* a-InGaO (In:Ga = 1:2), O atom (bonded to 1 In and 2 Ga; 2.83 Å from the defect) at interstitial H (charge -1; as H on metal; nearest metals Ga at 1.7 Å, In at 2.1 Å, Ga at 2.5 Å, Ga at 3.1 Å and Ga at 3.4 Å): HSE06 on r2SCAN geometries (remark: such values missed their lab check; a learned potential made the glass; usually not the lowest form at this charge) oxygen-17 quadrupolar coupling C_Q 4.18 MHz
* amorphous In-Ga-Zn oxide (In:Ga:Zn = 5:1:3), O atom (bonded to 3 In and 1 Zn; 3.12 Å from the defect) at interstitial H (charge -1; as H on metal; nearest metals Zn at 1.7 Å, In at 1.9 Å, Zn at 2.5 Å, Ga at 2.9 Å and In at 3.2 Å): r²SCAN (remark: such values missed their lab check; a learned potential made the glass; usually not the lowest form at this charge) oxygen-17 quadrupolar coupling C_Q 2.66 MHz, EFG asymmetry parameter η 0.13
* amorphous In-Ga-Zn oxide (In:Ga:Zn = 1:2:1), O atom (neighbours Ga at 1.89 Å (which has 4 O), Ga at 1.92 Å (3 O), Ga at 1.98 Å (5 O); 2.08 Å from the defect) at an O vacancy with one H 2.4 Å away (charge -1; as H on metal; the missing O was bonded to 3 Ga; the metals nearest to the vacant site are Ga at 1.4 Å, Zn at 2.0 Å, Ga at 2.3 Å, Zn at 3.0 Å and Ga at 3.2 Å): LAK on r2SCAN geometries (remark: such values missed their lab check; a learned potential made the glass; metals trap two of the electrons, and in HSE06 such forms are almost never as stable as charge +1) oxygen-17 quadrupolar coupling C_Q 5.08 MHz, EFG asymmetry parameter η 0.55
* a-In–Ga–Zn–O with cation ratio In:Ga:Zn = 10:1:1, O atom (bonded to 3 In; 3.70 Å from the defect) at interstitial H (charge -1; as H on metal; nearest metals In at 1.9 Å, In at 2.1 Å, Ga at 2.3 Å, Ga at 2.6 Å and In at 2.8 Å): HSE06 on r2SCAN geometries (remark: such values missed their lab check; a learned potential made the glass; usually not the lowest form at this charge) oxygen-17 quadrupolar coupling C_Q -3.71 MHz
* amorphous In-Ga-Zn oxide (In:Ga:Zn = 2:3:1), O atom (bonded to 1 In and 2 Ga; 3.26 Å from the defect) at an O vacancy (charge +2; the missing O was bonded to 2 In, 1 Ga and 1 Zn; nearest metals In at 2.0 Å, Zn at 2.0 Å, In at 2.4 Å, Ga at 2.6 Å and Ga at 3.6 Å): LAK on r2SCAN geometries (remark: such values missed their lab check; a learned potential made the glass; the sign means little, as η is near 1) oxygen-17 quadrupolar coupling C_Q -2.63 MHz
* a-GaZnO (Ga:Zn = 1:1), O atom (bonded to 2 Ga and 1 Zn; 3.75 Å from the defect) at interstitial H (charge -1; as H on metal; nearest metals Zn at 1.6 Å, Zn at 1.8 Å, Ga at 2.8 Å, Zn at 2.9 Å and Zn at 2.9 Å): HSE06 on r2SCAN geometries (remark: such values missed their lab check; a learned potential made the glass; usually not the lowest form at this charge) oxygen-17 quadrupolar coupling C_Q 5.61 MHz
* amorphous In-Ga oxide (In:Ga = 3:1), O atom (bonded to 3 In and 1 Ga; 3.52 Å from the defect) at interstitial H (charge +1; as a hydroxyl; nearest metals In at 2.4 Å, In at 2.4 Å, In at 2.8 Å, In at 2.9 Å and In at 2.9 Å): LAK on r2SCAN geometries (remark: such values missed their lab check; a learned potential made the glass) oxygen-17 quadrupolar coupling C_Q 2.55 MHz
* a-GaZnO (Ga:Zn = 1:2), O atom (bonded to 4 Zn; 3.49 Å from the defect) at interstitial H (charge +1; as a hydroxyl; nearest metals Ga at 2.2 Å, Ga at 2.4 Å, Zn at 2.5 Å, Zn at 2.7 Å and Zn at 2.9 Å): LAK on r2SCAN geometries (remark: such values missed their lab check; a learned potential made the glass; the sign means little, as η is near 1) oxygen-17 quadrupolar coupling C_Q -1.31 MHz